Compound	Space group	Functional	Result
Y3Mg3PdCuZn	P-6	r²SCAN	maximum ρλ over the transport axes 23.3 ×10⁻¹⁶ Ω m²
LaPd4Te2	P4_2/mnm	r²SCAN	maximum ρλ over the transport axes 45.5 ×10⁻¹⁶ Ω m²
Ti2FeGa	P4/mmm	r²SCAN	maximum ρλ over the transport axes 46.7 ×10⁻¹⁶ Ω m²
MgAg12Zn6	R-3	r²SCAN	maximum ρλ over the transport axes 11.6 ×10⁻¹⁶ Ω m²
Fe3Sn2Ge	P6/mmm	r²SCAN	maximum ρλ over the transport axes 17.9 ×10⁻¹⁶ Ω m²; spin polarization P of the electric current 46 %
YIr2Si2	P4/nmm	r²SCAN	maximum ρλ over the transport axes 44.6 ×10⁻¹⁶ Ω m²
Au2SnP2	Cmcm	r²SCAN	maximum ρλ over the transport axes 17.8 ×10⁻¹⁶ Ω m²
Ti6Ni5Ga	P-1	r²SCAN	maximum ρλ over the transport axes 29.7 ×10⁻¹⁶ Ω m²; spin polarization P of the electric current -10 %
TiRuAs	Pnma	r²SCAN	maximum ρλ over the transport axes 21.2 ×10⁻¹⁶ Ω m²
Zr3Ru2Pd	P4/mmm	r²SCAN	maximum ρλ over the transport axes 12.0 ×10⁻¹⁶ Ω m²
CuAg2	I4/mmm	r²SCAN	maximum ρλ over the transport axes 9.79 ×10⁻¹⁶ Ω m²
GdOs2CP	Cmcm	r²SCAN	maximum ρλ over the transport axes 44.1 ×10⁻¹⁶ Ω m²
LaPd5Au2	I4/mmm	r²SCAN	maximum ρλ over the transport axes 24.3 ×10⁻¹⁶ Ω m²
YRhSn3	I4mm	r²SCAN	maximum ρλ over the transport axes 27.6 ×10⁻¹⁶ Ω m²
V3Ru4Ge	Pmmm	r²SCAN	maximum ρλ over the transport axes 25.5 ×10⁻¹⁶ Ω m²; spin polarization P of the electric current 42 %
TaNb2Al2	P4/mbm	r²SCAN	maximum ρλ over the transport axes 37.6 ×10⁻¹⁶ Ω m²
PbPt2O4	P-1	r²SCAN	maximum ρλ over the transport axes 49.4 ×10⁻¹⁶ Ω m²
LaAu5In	P4/nmm	r²SCAN	maximum ρλ over the transport axes 16.0 ×10⁻¹⁶ Ω m²
La2NiIr3Si4	P-4m2	r²SCAN	maximum ρλ over the transport axes 42.7 ×10⁻¹⁶ Ω m²
Y3RhPt2In3	P-62m	r²SCAN	maximum ρλ over the transport axes 18.5 ×10⁻¹⁶ Ω m²
Pd3Al	I4/mcm	r²SCAN	maximum ρλ over the transport axes 15.2 ×10⁻¹⁶ Ω m²
ZrTi2Al3	Cmmm	r²SCAN	maximum ρλ over the transport axes 24.4 ×10⁻¹⁶ Ω m²
Y6SeS5	C2/m	r²SCAN	maximum ρλ over the transport axes 26.3 ×10⁻¹⁶ Ω m²
Ni9InAl2	P4/mmm	r²SCAN	maximum ρλ over the transport axes 15.3 ×10⁻¹⁶ Ω m²; spin polarization P of the electric current 14 %
ScMg2Ga	P4/mmm	r²SCAN	maximum ρλ over the transport axes 17.3 ×10⁻¹⁶ Ω m²
CePt2In	P6_3/mmc	r²SCAN	maximum ρλ over the transport axes 18.2 ×10⁻¹⁶ Ω m²; spin polarization P of the electric current -38 %
NbNi2Pt6	C2/m	r²SCAN	maximum ρλ over the transport axes 22.6 ×10⁻¹⁶ Ω m²
Mg2Hf	I4/mmm	r²SCAN	maximum ρλ over the transport axes 54.8 ×10⁻¹⁶ Ω m²
SnAs3	Pmm2	r²SCAN	maximum ρλ over the transport axes 33.0 ×10⁻¹⁶ Ω m²
Ca2Pd2Ag	Immm	r²SCAN	maximum ρλ over the transport axes 22.2 ×10⁻¹⁶ Ω m²
Zr4GeTe4	C2/m	r2SCAN+rVV10	maximum ρλ over the transport axes 105 ×10⁻¹⁶ Ω m²
Ti3Co2In3	P-62m	r²SCAN	maximum ρλ over the transport axes 36.4 ×10⁻¹⁶ Ω m²